compound	case	theory	remark	core-level O 1s binding-energy shift (relative to its element's mean in the defect-free film) [eV]
melt-quenched amorphous InGaZnO4 (quench rate 270 K/ps)	O atom (of a hydroxyl; neighbours Zn at 2.08 Å (which has 4 O), In at 2.22 Å (6 O), In at 2.25 Å (6 O); H at 0.971 Å; 0.97 Å from the defect) at interstitial H (charge +1; as a hydroxyl; nearest metals In at 2.7 Å, Zn at 2.8 Å, In at 2.8 Å, In at 3.1 Å and In at 3.1 Å)	r²SCAN ΔSCF	a learned potential made the glass; includes a lasting rearrangement of the glass; without the cell's charged background, about 0.2 eV higher per unit of positive charge	1.48